Sr2Co2O5 [P1] was studied in r2SCAN+U, where its effective density of states at the valence band edge at 300 K equals 1.2e+20 cm⁻³, its valence-band separation Ev1 − Ev2 within the VBM spin channel equals 0.17 eV and its absolute VBM↑–VBM↓ separation equals 0.14 eV.
NaIn2CrF6 [Fm-3m] was studied in r2SCAN+U, where its μ_0M_s equals 0.23 T.
Within DFT-HSE06, MoVCrO7 [P-1, no. 2] is found to have a largest magnitude of the magnetisation integrated over one Cr-centred atomic sphere of 2.38 μB.
Within DFT-r2SCAN, Al2Ga2Co3 [R-3m, no. 166] is found to have an average Co Bader charge of -1.37 e, an average Ga Bader charge of 0.14 e and an average Al Bader charge of 1.92 e.